Computed values

r2SCAN+rVV10 run on CaWO4·2H2O (space group No. 15) finished: first-neighbor distance r(O–H) = 0.98 angstrom, first-neighbor distance r(W–O) = 1.77 angstrom, first-neighbor distance r(Ca–O) = 2.32 angstrom
r2SCAN meta-GGA run on SrZrTiIr2 (space group No. 119) finished: first-neighbor distance r(Ti–Ir) = 2.64 angstrom, first-neighbor distance r(Zr–Ir) = 2.64 angstrom, first-neighbor distance r(Sr–Ir) = 3.40 angstrom
r2SCAN+rVV10 run on CsMg2In2Cl7 (space group R32) finished: first-neighbor distance r(Mg–Cl) = 2.32 angstrom, first-neighbor distance r(In–Cl) = 2.82 angstrom, first-neighbor distance r(Cs–Cl) = 3.44 angstrom
r2SCAN+rVV10 run on La8P3S5 (space group No. 166) finished: first-neighbor distance r(La–P) = 2.94 angstrom, first-neighbor distance r(La–S) = 2.97 angstrom